DFT results

intermetallic ScHfAu$_4$ (0 1 0) surface (space group C2/m), 5.3 Å film / r2SCAN+SOC (remark: doubtful: it includes the strain energy of another functional's geometry) / surface formation energy: 1.9 J m⁻²
Cu$_2$HgGeSSe$_3$ (0 1 0) surface (space group Cm), 16.1 Å film / HSE06 hybrid DFT (remark: doubtful: it includes the strain energy of another functional's geometry) / surface formation energy: 0.4 J m⁻²
intermetallic Ni$_4$Zn (1 1 0) surface (space group I4/m), 3.9 Å film / HSE06 hybrid DFT (remark: doubtful: it includes the strain energy of another functional's geometry) / surface formation energy: 1.8 J m⁻²
SrLaAg2Ge2 (space group P-3m1), (11-20) surface, 4.5 Å film / DFT (PBEsol) / surface formation energy: 1.0 J m⁻²
In$_2$PAs (1 0 0) surface (space group Pmn2$_1$), 10.6 Å film / rev-vdW-DF2 (remark: doubtful: it includes the strain energy of another functional's geometry) / surface formation energy: 0.7 J m⁻²
sodium lithium lanthanum phosphide NaLi$_2$LaP$_2$ (space group P$\bar{3}$m1), (11$\bar{2}$0)-oriented surface, 8.6 Å film / PET-OMat-S+D3(BJ) (machine-learned potential) / surface formation energy: 1.1 J m⁻²
intermetallic MgZrAg (1 0 0) surface (space group P4/nmm), 11.5 Å film / r2SCAN meta-GGA / surface formation energy: 1.4 J m⁻²
intermetallic MgNiIn (0 1 0) surface (space group Pnma), 8.6 Å film / DFT (PBEsol) / surface formation energy: 1.1 J m⁻²
rhodium platinum germanide RhPtGe$_2$ (space group Pmn2$_1$), (0 1 0)-oriented surface, 11.1 Å film / HSE03 (remark: doubtful: it includes the strain energy of another functional's geometry) / surface formation energy: 2.1 J m⁻²
hcp elemental tin (11$\bar{2}$0) surface, 6.7 Å film / r2SCAN meta-GGA / surface formation energy: 0.2 J m⁻² [experiment: Sn (I41/amd): mean surface energy 0.685 J/m² (solid-vapour, at the melting point)]
Ca2HfIr3 (space group P63/mmc), (10-10) surface, 14.7 Å film / PET-OMat-S (machine-learned potential) / surface formation energy: 1.2 J m⁻²
intermetallic HfNi$_3$Zn$_2$ (10$\bar{1}$0) surface (space group P$\bar{3}$m1), 3.6 Å film / r2SCAN meta-GGA / surface formation energy: 2.0 J m⁻²
InAl$_2$P$_2$As (1 0 0) surface (space group I$\bar{4}$m2), 6.0 Å film / HSE06 hybrid DFT / surface formation energy: 0.9 J m⁻²
trivanadium tetrasulfide (V$_3$S$_4$) (space group C2/m), (0 1 0)-oriented surface, 4.8 Å film / MACE-MPA-0 (machine-learned potential) (remark: not the ground state) / surface formation energy: 0.8 J m⁻²
titanium iron phosphide TiFeP (space group P$\bar{6}$2m), (10$\bar{1}$0)-oriented surface, 20.4 Å film / r2SCAN meta-GGA (remark: doubtful: the reference from which the result counts may be unsound) / surface formation energy: 2.0 J m⁻²
barium magnesium silver silicide BaMg$_2$AgSi (space group I4mm), (1 0 0)-oriented surface, 4.5 Å film / DFT-LDA (remark: doubtful: it includes the strain energy of another functional's geometry) / surface formation energy: 0.8 J m⁻²
KCdSbCl$_6$ (11$\bar{2}$0) surface (space group P312), 10.3 Å film / r2SCAN+SOC (remark: doubtful: it includes the strain energy of another functional's geometry) / surface formation energy: 0.2 J m⁻²
wolframite-type gallium orthoniobate (0 0 1) surface, 9.9 Å film / DFT (PBEsol) / surface formation energy: 1.3 J m⁻²
intermetallic Sc$_5$RuPd$_4$ (1 1 0) surface (space group P4/mmm), 6.9 Å film / BEEF-vdW (remark: doubtful: it includes the strain energy of another functional's geometry) / surface formation energy: 1.4 J m⁻²
intermetallic Ag$_3$Cu (11$\bar{2}$0) surface (space group P$\bar{6}$m2), 4.2 Å film / HSEsol (remark: doubtful: it includes the strain energy of another functional's geometry) / surface formation energy: 1.2 J m⁻²
Li2PtH6 (space group Fm-3m), (111) surface, 15.3 Å film / optB88-vdW (remark: doubtful: it includes the strain energy of another functional's geometry) / surface formation energy: 0.3 J m⁻²
Zr3ZnIn2 (space group P4/mmm), (110) surface, 8.7 Å film / DFT-LDA (remark: doubtful: it includes the strain energy of another functional's geometry) / surface formation energy: 1.6 J m⁻²
intermetallic CoCu$_2$Al$_2$ (1 1 0) surface (space group I4mm), 4.2 Å film / r2SCAN+rVV10 (remark: doubtful: it includes the strain energy of another functional's geometry) / surface formation energy: 1.6 J m⁻²
La3Sb (space group Pm-3m), (111) surface, 8.5 Å film / PET-OMAD-S (machine-learned potential) / surface formation energy: 0.6 J m⁻²